Formula & System & Method & Remark & log₁₀ of the net reaction rate per surface site (s⁻¹) at 150 °C, side reactions ignored & log₁₀ of the net reaction rate per surface site (s⁻¹) at 250 °C, side reactions ignored & log₁₀ of the net reaction rate per surface site (s⁻¹) at 350 °C, side reactions ignored \\
\hline
amorphous SiO2 surface with an OH density of 4.1 nm⁻² & reaction O-H* + Hf(NMe2)4 → O-Hf(NMe2)3* + HNMe2 (Hf(NMe2)4 = tetrakis(dimethylamido)hafnium) at a full inhibitor layer of acetic acid (bound by AcOH + OH* → C2H3O2* + H2O; 3.4 per nm²), less one molecule per cell,, supercell area 1.45 nm², p_gas = 10 Pa & transition-state theory on ωB97M-V//r2SCAN+rVV10 & not checked against measurements; from a constrained structure, not a true saddle; one patch of a glass that a learned potential made; the slab has a lower form; with estimated vibrations & 3.8 & 2.2 & 1.0 \\